[DFT-r2SCAN] tetragonal LaNRu2Si2 (I4/mmm, no. 139): number of 3p electrons per silicon atom in filled states = 2.3, mean energy of the filled silicon 3p states measured from the Fermi level = -4.00 eV, number of 2p electrons per nitrogen atom in filled states = 4.4, mean energy of the filled nitrogen 2p states measured from the Fermi level = -4.83 eV
[DFT-r2SCAN] orthorhombic Cu5FePt6 (Immm, no. 71): net magnetization = 0.4 μB per atom
[DFT-r2SCAN] monoclinic Ag2BaCa4 (P21/m, no. 11): nearest-neighbour Ca–Ag distance = 3.10 Å, nearest-neighbour Ba–Ag distance = 3.38 Å
[r²SCAN+rVV10] trigonal Au3CsS2 (P-3m1, no. 164): average Bader charge of Cs = 0.83 e, average Bader charge of Au = 0.04 e, average Bader charge of S = -0.47 e
[r²SCAN shifted to the HSE06 gap] monoclinic La2MoO6 (C2/c, no. 15): direct absorption onset at α = 1 μm⁻¹ = 4.09 eV, calculated absorption onset relative to the band gap = 0.36 eV, direct absorption onset at α = 10 μm⁻¹ = 4.49 eV, α_dir(589 nm) = 0.00 per μm, ideal PCE at 0.5 μm absorber thickness (direct transitions only) = 0.0 %
[DFT-r2SCAN] tetragonal RhRu4Sc5 (P4/mmm, no. 123): number of 3d electrons per scandium atom in filled states = 1.8, mean energy of the filled scandium 3d states measured from the Fermi level = -1.89 eV, number of 4d electrons per ruthenium atom in filled states = 7.6, mean energy of the filled ruthenium 4d states measured from the Fermi level = -1.67 eV, number of 4d electrons per rhodium atom in filled states = 8.4, mean energy of the filled rhodium 4d states measured from the Fermi level = -2.42 eV
[r²SCAN+rVV10] tetragonal Cl5CsIn2Zn (I4/mcm, no. 140): distance to the convex hull = 9 meV per atom, cohesive energy per atom = 3.07 eV per atom, density ρ = 3.90 g/cm^3
[DFT-r2SCAN] monoclinic LiO8Sb3 (P21/c, no. 14): mean Bader basin volume V_Bader of Li = 3.0 Å³, mean Bader basin volume V_Bader of Sb = 9.0 Å³, mean Bader basin volume V_Bader of O = 13.2 Å³